Calculated properties

AgLiAu6 in Cmmm, uniaxial [010] strain of +0.75% by DFT (r2SCAN) → density of states within about 0.2 eV of the Fermi level 0.272 states/eV per atom, energy relative to the unstrained cell 0.192 meV/atom, uniaxial stress, positive in tension 0.366 GPa
rhombohedral lanthanum iron oxide in R-3c, uniaxial [0001] strain of -1% by DFT (PBEsol) (remark: doubtful) → energy relative to the unstrained cell 0.763 meV/atom, uniaxial stress, positive in tension -2.103 GPa
anticotunnite dilithium oxide by hybrid DFT (HSE06) → calculated band gap 7.54 eV; vs lab value: Li2O (Fm-3m): band gap = 8.0 eV (single crystal)
Ga2InP2Sb in Cm by OFR2 → density of states within about 0.4 eV of the Fermi level 0.060 states/eV per atom
BiCa4Se2I in I4/mmm by hybrid DFT (HSE06) → calculated band gap 1.84 eV
thortveitite-type scandium digermanate in C2/m, (100)-plane biaxial strain: -0.75% by DFT (PBEsol) → energy relative to the unstrained cell 0.775 meV/atom, mean in-plane stress, positive in tension -1.336 GPa
RhAuMnHf in F-43m, same cell size and shape as HfMnRuRh by OFR2 → density of states within about 0.2 eV of the Fermi level 0.666 states/eV per atom, mean Fermi velocity 5.394 10⁵ m/s, spin polarisation near the Fermi level -20.79 %, largest spin moment on one atom 3.809 μB
CdCN2 (cadmium carbodiimide) in R-3m, (11-20)-plane biaxial strain: +1.6% by TM → calculated band gap 2.26 eV